NiPdAuZn3 (I4/mmm) (+0.75% biaxial strain in the (110) plane) was studied in r2SCAN, where its (110) out-of-plane strain equals -0.861 %.

Within PBEsol, tetragonal RuCoIr₆ (P4/mmm, #123) is found to have a volume per atom of 14 Å3/atom.

orthorhombic Sr₄SeTe₃ (Cmmm, #65) was studied in PET-MAD-S 1.6 (machine-learned potential), where its lowest q = 0 optical phonon frequency ν_opt (minus sign if imaginary) equals 51.25 cm^-1.

Within r²SCAN+rVV10, monoclinic TaHf₂S₃Se₃ (Cm, #8) is found to have a ΔEf of -1.5 eV per atom.

Within PBEsol, tetragonal K₂BrI (P4/mmm, #123) is found to have a bulk elastic modulus of 14 GPa.

Within LDA, monoclinic Ti₂ZrMoS₈ (P2/m, #10) is found to have a net magnetic moment μ of 0.0 Bohr magnetons per atom.

Within vdW-DF-C09, monoclinic Ni₃Ag₂PtCu₉ (Cm, #8) (remark: doubtful: the smearing may have much effect on the result) is found to have a net magnetic moment μ of 0.0 Bohr magnetons per atom.

Within PBEsol, KH2PO3S (Cm) (+1% biaxial strain in the (001) plane) is found to have a lowest q = 0 optical phonon frequency ν_opt (minus sign if imaginary) of 78.12 cm^-1, an average high-frequency dielectric constant of 2.775 and a polarization-averaged long-wavelength refractive index of 1.666.

Within BEEF-vdW, cubic TbPtAs (F4̄3m, #216) is found to have a Debye temperature from elastic constants of 176.5 K.

Within PET-OMat-S (machine-learned potential), Be4ZnTe5 (R-3m) is found to have a volume per atom of 21 Å3/atom.

Pb3H4Br2 (P-3m1) was studied in LDA, where its C44 equals 12.07 GPa and its Poisson's ratio (Hill) equals 0.316.

rhombohedral GeMg₃O₄ (R3̄m, #166) was studied in MS-PBEl (remark: doubtful: it includes the strain energy of another functional's geometry), where its ΔEf equals -2.1 eV per atom.